Relaxed structures from a DFT study of one impact of a neutral 50 eV Ar atom on α-cristobalite SiO2(101) with 4.9 single silanols per nm²; incident along the normal, on a line that passes 0.60 Å from H 0.1 Å above the top and 1.31 Å from O 0.3 Å below the top

They can include metastable forms, forms that only their symmetry keeps from distorting, and reference structures, such as a clean host or a free molecule. Many lattices were held, and may come from another functional. Learned potentials proposed many of the starting structures, and made any amorphous part.

A slab after an impact (1 Ar, 16 H, 64 O and 32 Si atoms), relaxed in r2SCAN with the first 40 atoms held:
113
Lattice="12.8567 0 0 -2.0524 12.6918 0 0 0 22.3" pbc="T T F"
H 7.08 2.814 2
H 3.353 5.987 2
H -0.375 9.16 2
H 8.755 12.333 2
H 1.73 0.184 2.474
H 10.859 3.357 2.474
H 7.132 6.53 2.474
H 3.405 9.703 2.474
O 5.86 1.102 3.332
O 2.133 4.275 3.332
O 11.262 7.448 3.332
O 7.535 10.621 3.332
Si 6.589 2.542 3.355
Si 2.862 5.715 3.355
Si -0.866 8.888 3.355
Si 8.264 12.061 3.355
Si 2.254 0.294 3.843
O 9.266 0.518 3.773
Si 11.383 3.467 3.843
O 5.539 3.691 3.773
Si 7.656 6.64 3.843
O 1.812 6.864 3.773
Si 3.929 9.813 3.843
O 10.941 10.037 3.773
O 0 2.816 3.898
O 9.129 5.989 3.898
O 5.402 9.162 3.898
O 1.675 12.335 3.898
Si 5.232 0.017 4.345
O 2.383 1.84 4.29
Si 1.505 3.19 4.345
O 11.512 5.013 4.29
Si 10.634 6.363 4.345
O 7.785 8.186 4.29
Si 6.907 9.536 4.345
O 4.058 11.358 4.29
O 7.806 2.577 4.414
O 4.078 5.75 4.414
O 0.351 8.923 4.414
O 9.48 12.096 4.414
O -0.79 12.142 4.782
Si 9.101 1.721 4.86
O 10.444 2.635 4.871
Si 5.388 4.895 4.858
O 6.681 5.856 4.855
Si 1.657 8.062 4.862
O 2.954 9.025 4.863
Si 10.766 11.218 4.855
O 10.59 7.063 5.789
O 6.976 10.194 5.82
O 5.124 0.572 5.873
O 1.6 3.723 5.896
O 8.914 1.199 6.382
O 5.261 4.328 6.364
O 1.535 7.454 6.359
O 10.635 10.761 6.416
Ar 2.245 0.78 6.786
Si 10.454 6.739 7.364
Si 6.772 9.903 7.396
Si 5.143 0.347 7.484
Si 1.445 3.619 7.499
O 5.369 9.107 7.585
O 9.119 5.951 7.717
Si 9.15 1.901 7.843
O 0.033 2.749 7.757
O 9.202 3.464 7.78
Si 5.693 4.886 7.841
O 11.764 5.891 7.758
O 5.693 6.501 7.77
O 1.864 9.576 7.797
O 4.467 12.281 7.789
Si 1.904 7.968 7.863
O 7.978 8.98 7.941
Si 10.981 11.105 7.964
Si 12.159 1.416 8.073
O 0.031 0.054 8.181
O 4.981 1.802 8.179
O 1.276 5.039 8.182
O 10.48 8.147 8.169
O 6.788 11.297 8.228
O 1.952 12.103 8.154
O 10.65 1.367 8.341
O 3.369 7.519 8.35
O 2.55 2.843 8.355
O 7.075 4.32 8.381
Si 4.957 7.776 8.43
O -0.364 10.812 8.376
Si 1.233 10.767 8.668
Si 8.63 4.785 8.777
Si 0.098 5.952 8.84
O 8.244 1.144 8.944
O 4.567 4.351 8.893
O 0.8 7.417 8.928
Si 9.284 8.968 8.908
Si 5.669 12.299 8.862
Si 4.039 2.827 9.008
O 9.911 10.481 8.986
O 9.788 4.327 9.946
O 8.016 5.94 10.004
O 5.35 7.955 10.002
H 11.544 4.96 10.179
H 7.073 5.843 10.198
H 6.288 8.129 10.195
O 1.522 10.528 10.246
O -0.425 5.393 10.26
H 8.592 7.446 10.328
O 8.893 8.412 10.362
O 5.239 11.892 10.365
O 3.976 2.315 10.542
H 4.776 11.055 10.516
H 9.517 4.749 10.779
H 0.795 10.581 10.88
H 3.59 2.913 11.198
